First-principles data

At the transition-state theory on ωB97M-V//PBE0-D3(BJ) level, the gas-phase reaction Hf(NMe2)4 + H2S → Hf(NMe2)3(SH) + HNMe2 (remark: not checked against measurements; the reactants first form a complex; the barrier from the reactants' complex may be much higher) shows a log10 of the reaction frequency per molecule (s⁻¹) in 100 Pa of co-reactant at 200 °C of 1.6, a log10 of the reaction frequency per molecule (s⁻¹) in 100 Pa of co-reactant at 300 °C of 1.6 and a log10 of the reaction frequency per molecule (s⁻¹) in 100 Pa of co-reactant at 400 °C of 1.7.
According to r2SCAN+rVV10//rev-vdW-DF2, Br(ads) on Mo(110) predosed with Br to 6.2 atoms per nm² (supercell area of 1.12 nm²) (remark: the same calculation in rev-vdW-DF2 missed its lab check on clean surfaces) has an E_ads (negative if bound) of -3.87 eV and an adsorption energy difference from the bare surface (positive if weaker) of 0.37 eV.
At the r2SCAN on r2SCAN+rVV10 geometries level, wurtzite Al₀.₄₁₇In₀.₅₈₃N, 180° domain wall, (101̄0) wall plane (zigzag inversion domain wall IDB*, one random distribution of the alloying elements, 216 sites in the model) (remark: not checked against measurements; the path didn't fully converge) shows an average barrier to domain-wall displacement by one step with the wall constrained to stay planar of 510 mJ/m².
At the transition-state theory on ωB97M-V//PBE0-D3(BJ) level, the gas-phase reaction Ag(iPr-amd) + H2O → Ag(OH) + HiPr-amd (iPr-amd: N,N'-diisopropylacetamidinato) (remark: not checked against measurements; the saddle lies below the separated products; the reactants first form a complex; the barrier from the reactants' complex may be much higher) shows a log10 of the reaction frequency per molecule (s⁻¹) in 100 Pa of co-reactant at 200 °C of 2.1, a log10 of the reaction frequency per molecule (s⁻¹) in 100 Pa of co-reactant at 300 °C of 3.1 and a log10 of the reaction frequency per molecule (s⁻¹) in 100 Pa of co-reactant at 400 °C of 3.8.
According to r²SCAN, AlN (wurtzite), O content 6.25% of anion sites, compensating cation vacancies 2.08% of cation sites (unstrained Al₄₇N₄₅O₃ supercell) (remark: the same calculation in r2SCAN+rVV10 missed its lab check) has a piezoelectric coupling coefficient kt^2 of 6.4 %.
According to RPBE//r2SCAN+rVV10, the reaction Al* + 3 F* + Hacac(g) → Al vacancy + AlF2(acac)(g) + HF(g) at a top Al atom (originally bonded to 4 F and 2 O) on amorphous AlOF (in a rebuilt form of the surface, 1.39 nm² cell) (remark: r2SCAN+rVV10 missed its lab check on which materials etch; one site of one small amorphous model) has a total reaction energy per atom removed of 2.15 eV.
At the RPBE ΔSCF on r2SCAN+rVV10 geometries level, a surface Ru atom (bonded to 9 Ru, and to N of the adsorbate; 0.1 Å above the adsorbate-free surface's top heavy atom; one of 4 alike) beside the adsorbed product of the step N2H4 → NH2* + NH2* (N2H4 dissociates at its N-N bond) on bare Ru(0001) (coverage 0.99 per nm²) (remark: the product may have lower forms) shows a Ru 3d5/2 BE (vs. EF, one-point calibration to experiment) of 279.84 eV and a Ru 3d5/2 BE shift from the substrate signal of -0.15 eV.
At the PBEsol level, phosphorus atom replacing rhodium at the Σ3 [11̄0](111) symmetric tilt grain boundary in RhAl of CsCl type (Γ = 1/0.61 atoms/nm²) (remark: not checked against measurements; the fracture surfaces are metastable) shows a change in ideal work of separation per segregant atom, Rice-Wang thermodynamic model, segregant at its most favourable site on either fracture surface (negative if embrittling) of -1.41 eV.
According to HSE06, a B interstitial in monoclinic HfO₂ (spin state with total moment 0 μB for defect charge -1 and 1 μB for defect charge -2) (remark: one charge is never the lowest (negative U); the host also self-traps holes; such energies were too low in their lab check) has a vertical emission energy for radiative hole capture at charge state -2 of 3.61 eV.
At the G0W0@r2SCAN + r2SCAN relaxation energies level, substitutional W on the Ga site in ZnInGaO₄ [No. 160] (remark: spin-orbit coupling matters here, and is left out; less sure for a partly filled d or f shell; an unsure finite-size correction; the host's gap may be too narrow; not converged with the cell's size; not checked against measurements) shows a (2+/3+) triple donor level above the valence band of 2.46 eV.
According to HSE06 on r2SCAN geometries, a Ga atom (neighbours O at 1.83, 1.84 and 1.90 Å; nearest metal Zn at 2.72 Å; 1.83 Å from the defect) with the most spin in its sphere at an O vacancy (charge +1; the missing O was bonded to 1 Ga and 3 Zn; nearest metals Ga at 1.8 Å, Zn at 2.3 Å, Zn at 2.3 Å, Zn at 2.4 Å and Zn at 3.5 Å) in amorphous gallium zinc oxide with an atomic Ga:Zn ratio of 1:5 (remark: not checked against measurements; a learned potential made the glass; this method's Ga and In couplings were 30 to 70% too small in two measured radicals; the isotropic part lacks core polarization; this form is never the stable one in HSE06) has a ⁶⁹Ga isotropic HFC constant of 1726 MHz, a ⁶⁹Ga principal HFCC (smallest in magnitude) of 1656 MHz, a ⁶⁹Ga hyperfine principal value (intermediate in magnitude) of 1658 MHz and a ⁶⁹Ga hyperfine coupling Azz (largest-magnitude principal value) of 1865 MHz.
At the ωB97M-V/SMD//B3LYP-D4 with 12 explicit outer waters level, the aqueous species MnCl₂(H₂O)₄⁺ (octahedral coordination, spin multiplicity 5) shows a total IAO charge on the outer water molecules of 0.54 e.
At the LDA level, anatase TiO2 with 1 Nd for Ti and 1 Ta for Ti in 8 formula units (lowest arrangement found, stress-free, space group P1, the ideal anatase cell's axes a ≤ b, single domain at 0 K and fixed strain) (remark: the same calculation in r2SCAN+rVV10 missed its lab check; the cell is polar, so this may be a frozen ferroelectric's response) shows a minimum eigenvalue of the total (electronic + ionic) dielectric tensor of 23.1, an intermediate principal static relative permittivity of 41.2 and a maximum principal static relative permittivity of 71.5.
According to r2SCAN+rVV10, the reaction SiCl2(g) + CH3* → CH2(SiHCl2)* (insertion in a surface bond) at a surface Si atom on 4H-SiC(0001) with all other sites capped by H (co-adsorbed H on an adjacent Si, slab supercell with 0.98 nm² surface area per side) has a zero-point energy correction to the activation energy from the adsorbed state of -0.11 eV, a ΔZPE of the transition state relative to the separated reactants of -0.09 eV, a zero-point vibrational energy (ZPVE) correction to the adsorption energy of the reactant before it reacts of 0.02 eV and a zero-point correction to ΔE_rxn, from the separated reactants to the product of 0.01 eV.
At the r2SCAN+rVV10 level, the reaction B-N + H2O → B-OH + H-N of one molecule with one B-N bond in Si₂₈B₂₄N₅₄C₈H₁₀ model of amorphous SiBCN with 8 at.% hydrogen (one typical site, d(B–N) = 1.49 Å, attacked B bound to 2 N + 1 C, leaving N to 1 B + 2 Si, ∠(attacked–leaving–neighbor) = 104°, 129°) (remark: not checked against measurements; the glass is a bond-switching model; this glass's gap and easiest reactions may be those of defects) shows a reactant complex energy with respect to the isolated molecule and the empty glass of -0.73 eV.
At the HSE06 level, substitutional Mg on the Si site in beta-Si₃N₄ (charge 0, spin 1, about Cs symmetry, nucleus: N with 3 Si at 1.72 to 1.74 Å, 5.58 Å from the atom with the most spin, mean of 2 alike) shows an isotropic part of the nitrogen-14 hyperfine tensor of 1.37 MHz, a ¹⁴N anisotropic hyperfine constant b (A∥ = a + 2b) of 0.92 MHz, an e²Qq/h (¹⁴N) of -2.18 MHz, a quadrupole asymmetry parameter of 0.16, a site spin magnetisation (Voronoi-cell integration) of 0.030 electrons and a s contribution to the site's PAW-sphere spin magnetisation of 0.001 electrons.
According to r2SCAN on r2SCAN+rVV10 geometries, a Hf atom (in Cl2Hf; bonded to 2 Cl, and to 4 O of the surface) of the adsorbed product of the step HfCl3* → HfCl2* + Cl* (earlier: HfCl4 dissociates at its bond to Cl) on bare α-Al2O3(0001) (coverage 0.73 per nm²) (remark: the product may have lower forms) has a net Bader charge of the hafnium atom in the ground state of 2.52 e, a Bader charge on Hf in the core-hole state, including the charge of the hole of 2.62 e and a ΔN_Bader of the adsorbate (core-hole state minus ground state, overestimates charge transfer) of 0.62.
According to r2SCAN+rVV10, rock salt Al0.67Sc0.33N with Gd on 12.5% of the cation sites (stress-free, one quasi-random Al26Sc16Gd6N48 cell) has an ECN of N of 5.1 and an average bond length of N of 2.121 Å.
At the PBE0-D3(BJ)//ωB97X-D3(BJ) level, gas-phase negative ion formation via e⁻ + SbO₂ → SbO + O⁻ (remark: not checked against measurements) shows a thermochemical reaction threshold ΔE(0 K) of 1.67 eV.
According to ωB97M-V//ωB97X-D3(BJ), electron-impact ion-pair formation from gas-phase ZrCl₃(NSi₂H₆) giving rearranged ZrCl₂(NSi₂H₆)⁺ and Cl⁻ (remark: not checked against measurements) has a thermochemical reaction threshold ΔE(0 K) of 7.82 eV.
According to r2SCAN+rVV10, the etch step (*O)3SiF + HF(g) → (*O)2SiF2 + *OH (HF breaking the Si-O back bond) on a-SiO₂ with a free-OH surface coverage of 1.4 groups/nm² (at the Si atom initially bonded to one F (1.58 Å) and three O (1.62, 1.64, 1.66 Å), 1.66 Å bond cleaved, 1.45 nm² surface cell) (remark: one patch of a glass that a learned potential made; one site of one small amorphous model; the surface is metastable, as it has a lower form) has a ZPE correction to the activation energy from the adsorbed state of -0.07 eV, a ZPE(TS) − ZPE(separated reactants) of 0.01 eV, a zero-point vibrational energy (ZPVE) correction to the pre-reaction adsorption energy of 0.08 eV and a zero-point vibrational energy (ZPVE) contribution to the reaction energy from isolated reactants to product of 0.11 eV.
According to r2SCAN with semicore states, an O atom (bonded to 2 In and 1 Ga at 1.81 to 2.14 Å) in amorphous multicomponent oxide with In, Ga and Zn cations in a mole ratio of 3:1:2 (sample 1, generated by quenching, no defect introduced) (remark: such values missed their lab check; a learned potential made the glass) has an oxygen-17 quadrupolar coupling C_Q of 4.83 MHz.
At the r2SCAN ΔSCF on r2SCAN+rVV10 geometries level, a Ti atom (in C6H18N3Ti; bonded to 3 N, and to O of the surface) of the adsorbed product of the step O-H* + Ti(NMe2)4 → O-Ti(NMe2)3* + HNMe2 on hydroxylated anatase TiO₂(001) at a terminal OH coverage of 4.7 nm⁻² (θ = 0.78 nm⁻²) (remark: its lab check passed, but had no case like this; the real surface's full reconstruction is left out; its calibration, in a metal, may not carry over; the product may have lower forms; less sure for a transition metal in a compound) shows an EB(Ti 2p3/2) (adsorbate-free surface E_vac = 0, calibrated to one experimental line) of 461.01 eV.
According to PBE0-D3(BJ) on r2SCAN+rVV10 geometries, the reaction Si-O + H2O → Si-OH + H-O of one molecule with one Si-O bond in amorphous Si₂₈B₆P₄O₇₅ (BPSG, 3 B : 2 P : 14 Si) (one typical bond, r = 1.61 Å, θ(Si–O–Si) = 144°, nearest neighbors of attacked Si: 4 O, of leaving O: 2 Si) (remark: the glass is a bond-switching model) has a computed zone-center band gap of the bare supercell before adding the molecule of 7.81 eV, a computed supercell band gap at Γ with the unreacted molecule nearby of 7.76 eV, a computed supercell bandgap at the Γ point in the transition state of 7.80 eV and a computed supercell band gap at Γ in the product state of 7.79 eV.
According to transition-state theory on rev-vdW-DF2//r2SCAN+rVV10, the reaction [C2H5O]* + MoCl5 → Cl* + [C2H5O]MoCl4 at a full inhibitor layer of ethanol (bound by EtOH + OH* → C2H5O* + H2O; 4.7 per nm²) on a-Ta₂O₅ (4.7 OH/nm²) (1.27 nm² slab cell, gas phase at 10 Pa) (remark: not checked against measurements; a higher saddle may lie on the way; from a constrained structure, not a true saddle; one patch of a glass that a learned potential made; the products lie above the transition state; the slab has a lower form; the top may be a constrained point on the way into the layer; with estimated vibrations) has an Arrhenius activation energy Ea with the adsorbed state as initial state, T = 400 °C of 0.24 eV, a log10[k(400 °C)/s⁻¹] for the adsorbed precursor state reacting of 10.4 and a log10 of the reactive sticking probability at 400 °C of -3.8.
At the PBE0-D3(BJ) level, the gas-phase reaction YH3 → YH2 + H (remark: not checked against measurements) shows a bond dissociation energy at 298 K (as an enthalpy) of 284.8 kJ mol⁻¹ and an entropy of reaction at 298 K and 1 bar of 106 J/(mol K).
According to r2SCAN molecular dynamics, one impact of a neutral 15 eV Ar atom on (2×1)-reconstructed silicon (100) surface with one chlorine atom bonded to each dimer atom (incident along the normal, aimed at a point 0.1 Å from the middle of the widest gap between the top atoms, on a line that passes 1.90 Å from Si 1.2 Å below the top and 0.15 Å from Si 2.5 Å below the top, slab at 0 K) (remark: the total energy wasn't well conserved; one trajectory, not a mean) has a final kinetic energy Ek of the atoms left behind after a 602 fs simulation of 1.97 eV, a ΔPE at the last time step (602 fs) of 7.62 eV and a total energy absorbed by the damping that represents the bulk at the final time of 602 fs of 4.20 eV.
At the CCSD(T)//ωB97X-D3(BJ) level, the gas-phase dissociation NHEt → NEt + H (parent molecule: ethylaminyl radical) (remark: not checked against measurements) shows a bond cleavage energy at 0 K of 3.63 eV.
According to B2GP-PLYP-D3(BJ)//ωB97X-D3(BJ), the gas-phase ion-pair formation e⁻ + Ge(OH)(OiPr) → Ge(OH)⁻ + OiPr⁺ (rearranged) + e⁻ (remark: not checked against measurements) has a thermochemical reaction threshold ΔE(0 K) of 9.18 eV.
According to r2SCAN+rVV10, the reaction Sr-O + H2O → Sr-OH + H-O of one molecule with one Sr-O bond in glassy SrTiO₃ (at one 2.41 Å bond picked for a low product, with the attacked Sr bonded to 7 O, and the leaving O to 1 Ti and 3 Sr at angles of 98°, 112° and 116° to the bond) (remark: this method missed its lab check on reaction energies; a learned potential made the glass; other bonds change too; the search is unsure in glasses with a metal; the attacked bond doesn't fully break) has a reaction Gibbs energy at 25 °C and 1 bar partial pressure of each gas of -0.63 eV, a reaction Gibbs energy at 400 °C and 1 bar partial pressure of each gas of -0.03 eV and a reaction Gibbs energy at 900 °C and 1 bar partial pressure of each gas of 0.74 eV.
According to ωB97M-V//ωB97X-D3(BJ), the gas-phase dissociation SnS⁺ → Sn + S⁺ (remark: not checked against measurements; an atom's spin-orbit lowering may be too small) has a ΔE of dissociation at 0 K of 6.08 eV.
At the HSE06 on r2SCAN geometries level, an In atom (bonded to 5 O; to 6 O without the defect; 2.52 Å from the defect) at an O vacancy (charge +2; the missing O was bonded to 4 In; nearest metals In at 2.1 Å, In at 2.5 Å, In at 2.6 Å, In at 2.7 Å and Zn at 3.6 Å) in amorphous In-Ga-Zn oxide (In:Ga:Zn = 2:1:1) (remark: such values missed their lab check, which had only other elements; a learned potential made the glass) shows a C_Q (e²qQ/h) of ¹¹⁵In of 339 MHz.